Calculated properties

HSE06 on r²SCAN geometries predicts that an In atom (bonded to 6 O; 2.91 Å from the defect) at interstitial H (charge +1; as a hydroxyl; nearest metals Ga at 2.4 Å, In at 2.6 Å, Ga at 2.9 Å, In at 2.9 Å and In at 3.1 Å) in amorphous In-Ga mixed oxide with a molar In-to-Ga ratio of 2:1 (remark: such values missed their lab check, which had only other elements; a learned potential made the glass) has a C_Q (e²qQ/h) of ¹¹⁵In of 258 MHz.
DFT-r2SCAN predicts that an In atom (bonded to 5 O; to 6 O without the defect; 2.72 Å from the defect) at an O vacancy holding one H (charge +1; as H on metal; the missing O was bonded to 1 In and 3 Ga; nearest metals Ga at 1.9 Å, Ga at 1.9 Å, Ga at 2.4 Å, In at 2.7 Å and Ga at 3.2 Å) in amorphous In-Ga mixed oxide with a molar In-to-Ga ratio of 1:2 (remark: such values missed their lab check, which had only other elements; a learned potential made the glass) has a C_Q (e²qQ/h) of ¹¹⁵In of 228 MHz and an EFG asymmetry parameter η of 0.53.
HSE06 on r²SCAN geometries gives an In atom (bonded to 6 O; 3.60 Å from the defect) at an O vacancy holding one H (charge +1; as H on metal; the missing O was bonded to 4 In; nearest metals In at 1.9 Å, In at 2.1 Å, In at 2.4 Å, In at 2.6 Å and In at 3.3 Å) in amorphous In-Zn mixed oxide with a molar In-to-Zn ratio of 2:1 (remark: such values missed their lab check, which had only other elements; a learned potential made the glass) a C_Q (e²qQ/h) of ¹¹⁵In of -135 MHz.
HSE06 on r²SCAN geometries predicts that an In atom (bonded to 6 O at 2.09 to 2.23 Å) in In-Ga-Zn oxide (amorphous, 3:2:1 metal atomic ratio) (defect-free, quenched sample 4) (remark: such values missed their lab check, which had only other elements; a learned potential made the glass) has a C_Q (e²qQ/h) of ¹¹⁵In of -186 MHz.
LAK on r²SCAN geometries gives an In atom (with a share of the trapped electrons; neighbours O at 2.14, 2.16, 2.17 and 2.28 Å; nearest metal In at 2.95 Å; 1.53 Å from the defect) at an O vacancy with one H 3.4 Å away (charge -1; as H on metal; the missing O was bonded to 2 In, 1 Ga and 1 Zn; the metals nearest to the vacant site are In at 1.5 Å, In at 1.8 Å, In at 2.6 Å, In at 2.8 Å and Ga at 3.4 Å) in In-Ga-Zn oxide (amorphous, 2:3:1 metal atomic ratio) (remark: such values missed their lab check, which had only other elements; a learned potential made the glass; metals trap two of the electrons, and in HSE06 such forms are almost never as stable as charge +1) a C_Q (e²qQ/h) of ¹¹⁵In of -91 MHz and an EFG asymmetry parameter η of 0.84.
HSE06 on r²SCAN geometries predicts that an In atom (bonded to 6 O at 2.09 to 2.23 Å) in amorphous In2O3 (defect-free, quenched sample 5) (remark: such values missed their lab check, which had only other elements; a learned potential made the glass) has a C_Q (e²qQ/h) of ¹¹⁵In of -148 MHz.
HSE06 on r²SCAN geometries predicts that an In atom (bonded to 6 O at 2.07 to 2.33 Å) in amorphous In-Zn mixed oxide with a molar In-to-Zn ratio of 1:2 (defect-free, quenched sample 3) (remark: such values missed their lab check, which had only other elements; a learned potential made the glass) has a C_Q (e²qQ/h) of ¹¹⁵In of 228 MHz.
HSE06 on r²SCAN geometries gives an In atom (bonded to 6 O; 3.78 Å from the defect) at an O vacancy with one H 3.2 Å away (charge -1; as H on metal; the missing O was bonded to 4 In; the metals nearest to the vacant site are In at 1.8 Å, In at 1.8 Å, In at 2.4 Å, In at 3.8 Å and In at 3.8 Å) in amorphous In-Ga mixed oxide with a molar In-to-Ga ratio of 3:1 (remark: such values missed their lab check, which had only other elements; a learned potential made the glass; metals trap two of the electrons, and in HSE06 such forms are almost never as stable as charge +1) a C_Q (e²qQ/h) of ¹¹⁵In of 181 MHz.
DFT-r2SCAN predicts that an In atom (bonded to 5 O and 1 H; to 5 O without the defect; 1.88 Å from the defect) at interstitial H (charge -1; as H on metal; nearest metals In at 1.9 Å, In at 1.9 Å, In at 3.1 Å, In at 3.3 Å and Zn at 3.4 Å) in amorphous In-Zn mixed oxide with a molar In-to-Zn ratio of 5:1 (remark: such values missed their lab check, which had only other elements; a learned potential made the glass; usually not the lowest form at this charge) has a C_Q (e²qQ/h) of ¹¹⁵In of -197 MHz and an EFG asymmetry parameter η of 0.33.
LAK on r²SCAN geometries predicts that an In atom (with a share of the trapped electrons; neighbours O at 2.05, 2.23, 2.31 and 2.41 Å; nearest metal In at 2.70 Å; 3.71 Å from the defect) at interstitial H (charge -1; as a hydroxyl; nearest metals Ga at 2.3 Å, Ga at 2.6 Å, In at 2.6 Å, In at 2.9 Å and Ga at 3.1 Å) in amorphous In-Ga mixed oxide with a molar In-to-Ga ratio of 1:1 (remark: such values missed their lab check, which had only other elements; a learned potential made the glass; metals trap two of the electrons, and in HSE06 such forms are almost never as stable as charge +1; includes a lasting rearrangement of the glass) has a C_Q (e²qQ/h) of ¹¹⁵In of -458 MHz and an EFG asymmetry parameter η of 0.40.
DFT-r2SCAN gives an In atom (bonded to 6 O; to 5 O without the defect; 2.83 Å from the defect) at an O vacancy holding two H (charge +2; as one H on metal and a hydroxyl; the missing O was bonded to 2 Ga and 1 Zn; nearest metals Ga at 1.8 Å, Zn at 1.9 Å, Ga at 2.8 Å, Ga at 3.2 Å and In at 3.5 Å) in In-Ga-Zn oxide (amorphous, 10:1:1 metal atomic ratio) (remark: such values missed their lab check, which had only other elements; a learned potential made the glass) a C_Q (e²qQ/h) of ¹¹⁵In of -330 MHz and an EFG asymmetry parameter η of 0.48.
DFT-r2SCAN predicts that an In atom (bonded to 6 O; 2.72 Å from the defect) at interstitial H (charge +1; as a hydroxyl; nearest metals Zn at 2.4 Å, In at 2.5 Å, In at 2.6 Å, In at 2.7 Å and In at 3.0 Å) in In-Ga-Zn oxide (amorphous, 5:1:6 metal atomic ratio) (remark: such values missed their lab check, which had only other elements; a learned potential made the glass; the structure isn't a minimum in HSE06; the sign means little, as η is near 1) has a C_Q (e²qQ/h) of ¹¹⁵In of -58 MHz and an EFG asymmetry parameter η of 0.92.